We ran r²SCAN+rVV10 on Ga at the Ti position (Ga_Ti) in monoclinic ordered Zr0.5Ti0.5Te2 in P2/m (site fraction 1/4) and found that its lattice constant a is 6.626 Å, its lattice constant b is 3.916 Å, its lattice constant c is 6.801 Å, its mean distance from the doped site to its 6 nearest neighbours is 2.847 Å and its change in volume per atom is 1.165 %.
We ran PET-OMat-S (machine-learned potential) on the neutral Co vacancy (V_Co) (site 2 of 4) in orthorhombic TiTaIr2Co4 in Pmm2 (32-atom cell, μ_i = μ_i(pure element)) and found that its formation energy is 2.0 eV.
When the neutral Ti vacancy (V_Ti) in orthorhombic TiAl5 in Cmmm (supercell of 36 atoms, under aluminum-rich conditions) is calculated with DFT (PBEsol), the formation energy is 0.2 eV.
We ran vdW-DF3-opt1 on trigonal TiSi3C4 in P3m1 and found that its formation energy is -0.2 eV per atom.